Calculated properties

BiPd₂BaSb [P2₁/m] | HSE06 | calculated band gap including spin-orbit coupling: 0.00 eV
CsCl4F [C2/m] | r2SCAN+rVV10 | 5p orbital population per Cs atom (occupied states): 6.0 | centroid of the occupied Cs 5p PDOS (E_VBM = 0): -5.88 eV | 3p orbital population per Cl atom (occupied states): 4.9 | centroid of the occupied Cl 3p PDOS (E_VBM = 0): -2.03 eV | 2p orbital population per F atom (occupied states): 5.6 | centroid of the occupied F 2p PDOS (E_VBM = 0): -1.50 eV
In₈Au₃Ba₃ [Immm] | r2SCAN | σ_abs/V for a small spherical nanoparticle in water at λ = 400–700 nm: 15 μm²/μm³ | σ_abs/V for a small spherical nanoparticle in water at λ = 700–1350 nm: 4.4 μm²/μm³
Ga₄Ag₃ [P1̄] | r2SCAN | B_0: 74 GPa